Calculated properties

HSE gives C5Cl3MnO5Sn [P2_1/c, No. 14] (remark: doubtful) a direction-averaged hole mass mh (harmonic mean) of 6.831 m_e.

HSE06+D3(BJ) gives C10H16N2O2 [P-1, No. 2] (pressure: 1.5 GPa) a calculated bandgap of 4.08 eV.